Compound; Symmetry; Case; Method; Remark; Result
tetragonal YAsTe; P4/nmm; -; r2SCAN+rVV10; -; volume 25.0 A^3/atom
cubic Rb2NaIrH6; Fm-3m; -; hybrid DFT (HSE06); -; theoretical smallest direct gap 3.67 eV
rhombohedral YIrH6; R-3m; -; DFT (r2SCAN); -; theoretical energy gap 2.36 eV
thiospinel CuZr2S4; -; element: Cu; PBEsol, harmonic; -; "lowest non-acoustic phonon frequency at Γ using the PBEsol functional (negative values denote imaginary modes) 88 cm^-1; PBEsol maximum zone-center phonon frequency without the nonanalytic term 386 cm^-1; lowest phonon frequency at cell-doubling q-points (PBEsol, negative if imaginary) 55 cm^-1; PBEsol frequency of the most unstable phonon mode (negative, or 0 if no mode is unstable) 0 cm^-1; PBEsol highest phonon frequency ω_max 391 cm^-1; centroid of the PBEsol phonon density of states 213 cm^-1"
orthorhombic KOH·2H2O; Pmm2; -; r2SCAN+rVV10; -; volume 8.5 A^3/atom
fergusonite YNbO4; -; -; DFT-PBEsol; -; total magnetic moment per atom 0.00 Bohr magnetons per atom
rhombohedral NaBe2CrO4; R-3m; -; r2SCAN+U; -; heat of formation -2.56 eV/atom
orthorhombic KCrOsO6; Imma; -; r2SCAN+rVV10; the magnetic order is undecided; total magnetic moment per atom 0.33 Bohr magnetons per atom
cubic LiCu2Ge; Fm-3m; -; DFT-PBE; -; "crystallographic density Dx 6.66 g/cm³; formation energy ΔEcp relative to the most competing phases -6 meV atom⁻¹; E_coh 3.28 eV/atom; density of states at the Fermi energy 0.24 per eV per atom"
CdSiSb2; I-42d; -; hybrid DFT (HSE06); -; theoretical smallest direct gap 0.95 eV
tetragonal RbAgCl3; I4/mmm; -; HSEsol; -; total magnetic moment per atom 0.00 Bohr magnetons per atom
orthorhombic KMn2O3; Immm; -; r2SCAN+U; the magnetic order is undecided; total magnetic moment per atom 0.00 Bohr magnetons per atom